Calculated properties

| crystal | symmetry | system | functional | remark | result |
|---|---|---|---|---|---|
| InP | - | Pd substitutional on In (Pd_In), spin magnetic moments of 3 and 2 μB in charge states 0 and -1, respectively | r²SCAN | the spin is unsure; such values missed their lab check | relaxation energy (charge 0, from the geometry of charge -1) 0.14 eV; Huang Rhys factor (charge 0, from the geometry of charge -1) 10; effective phonon energy (charge 0, along the 0/-1 configuration coordinate) 12 meV; relaxation energy (charge -1, from the geometry of charge 0) 0.15 eV; Huang Rhys factor (charge -1, from the geometry of charge 0) 10; effective phonon energy (charge -1, along the 0/-1 configuration coordinate) 12 meV |
| Sn–O bond cleavage in Sn(OH)3-OSn(OH)3 (a cluster model of SnO2) by H3PO4 in aqueous solution | - | microsolvated by 2 extra waters, 1 mol/L etchant, metal binds the entering ligand first | ωB97M-V/C-PCM//B3LYP-D4 | this method missed its lab check; includes the metal's uptake of water; the metal may hold too few waters; forms with a further bridge, which can be much lower, were left out | Gibbs energy of the reactant complex relative to the separated reactants (25 °C) -56.3 kJ/mol; Gibbs energy of the first transition state relative to the separated reactants (Sn-O forms and H transfer, 25 °C) -47.1 kJ/mol; Gibbs energy of the first intermediate relative to the separated reactants (with the bond whole and a new group other than water on the metal, 25 °C) -99.9 kJ/mol; Gibbs energy of the second intermediate relative to the separated reactants (with the bond whole and a new group other than water on the metal, 25 °C) -122.3 kJ/mol; Gibbs energy of the product complex relative to the separated reactants (25 °C) -77.6 kJ/mol |
| NV | No. 187 | Si substitutional on N (Si_N) | r²SCAN | - | Bader charge of Si -0.23 e; magnetic moment of Si 0 μB; relaxation volume 11.2 Å³; shortest Si-V distance 2.19 Å; shortest Si-N distance 2.67 Å |
| H-saturated 4H-SiC(0001) surface, one H per top Si | - | reaction Si-H* + ZnEt2 → Si-ZnEt* + C2H6 (ligand exchange on a hydrogen-ended surface), simulation box cross-sectional area: 0.98 nm2 | transition-state theory on HSE06-D3(BJ)//r2SCAN+rVV10 with a CCSD(T) cluster correction | not checked against measurements; on the hexagonally stacked one of this polytype's two terraces | log10 of the rate constant of crossing the barrier in s⁻¹ (from the adsorbed state, 300 °C) -3.9; log10 of the rate constant of crossing the barrier in s⁻¹ (from the adsorbed state, 400 °C) -1.4 |
| a-InGaZnO (In:Ga:Zn = 3:1:1) | - | In atom (bonded to 6 O at 2.07 to 2.34 Å), non-defective cell, melt-quench realization 6 | r²SCAN | such values missed their lab check, which had only other elements; a learned potential made the glass | quadrupole coupling C_Q of ¹¹⁵In -233 MHz; field-gradient asymmetry η 0.39 |
| hexagonal wurtzite Al0.67Sc0.33N with a cation-site Hf fraction of 2.08% and an anion-site C fraction of 2.08% | - | stress-free, single Al31Sc16HfCN47 special quasirandom structure, lowest-barrier path found without constraints for polarization reversal in 48 formula units | r2SCAN+rVV10 | - | volume per cation site (at the transition state) 23.24 Å³; c/a ratio (at the transition state) 1.467; computed band gap (at the transition state) 2.45 eV |
| Ba-doped polar orthorhombic Hf0.5Zr0.5O2 (Pca2₁) with Ba on 3.12% of cation sites and charge-compensating vacancies on 1.56% of O sites | - | biaxially strained (-3%) (111) film, single Zr16Hf15BaO63 SQS, coherent polarization reversal, O-crossing path through Pbcm (cation planes traversed) | GGA-PBEsol | not checked against measurements | switching barrier 112.2 meV per formula unit; energy of the reversed state relative to the start, with the dopants left in place -7.8 meV per formula unit; spontaneous polarization (half the charge switched along c) 61.2 μC/cm² |
| β-Si3N4 (0001) facet functionalized with OH at 6.0/nm² and NH at 6.0/nm² | - | F atom (bonded to W; one of 5 alike) of intact adsorbed WF6, adsorbed at a surface density of 0.67 × 10¹⁴ per cm² | PBEsol ΔSCF on r2SCAN+rVV10 geometries | not checked against measurements; the surface is metastable, as it has a lower form; a bond of the surface opens; less sure, as electrons probably drifted into a level that the hole pulls down | core-level F 1s binding-energy shift (relative to F bonded to W in gaseous WF6) -2.61 eV |